When Cd2Zn2SeTe3 (P-4m2) is calculated with DFT-r2SCAN, the volume per atom is 30.2 Å^3/atom.
When Mn2CoInN (P4/mmm) (-1% isotropic strain within the (001) plane) is calculated with DFT-r2SCAN (remark: doubtful: the result may owe much to the strain of another method's geometry), the density of states within about 0.2 eV of the Fermi energy is 0.849 states/eV per atom, the spin polarization near EF is -44.17 % and the largest local magnetic moment (spin contribution) is 2.825 μB.
We ran DFT-PBEsol on K2NaTa3O9 (P-3m1) (-2.4% (0001) biaxial strain, out-of-plane dimension fixed) and found that its strain energy per atom is 23.79 meV/atom and its average of the two in-plane principal stresses (tension taken as positive) is -12.69 GPa.
When Ca2MnI6 (R-3) is calculated with DFT-HSE06, the largest local magnetic moment (spin contribution) is 4.650 μB.
When VWS3Se (P3m1) (under 6 GPa pressure) is calculated with rVV10, the magnetic moment per atom is 0.13 μ_B/atom.
When Ta2ReS2Se4 (P3m1) is calculated with DFT (LDA), the R(589 nm) is 29.71 %, the 589 nm refractive index is 3.297, the k at 589 nm is 0.546, the 193 nm refractive index is 2.108 and the k at 193 nm is 2.190.
When Sr2CdZnO2S2 (P3m1) is calculated with DFT-PBEsol, the K0 is 67 GPa.
We ran PBEsol+DMFT on LaPdAl (Pnma) and found that its highest long-lived on-site d-electron moment in the paramagnetic (PM) phase is 0.009 μB, its maximum instantaneous local moment of a d shell is 0.755 μB and its quasiparticle mass enhancement 1/Z is 1.004.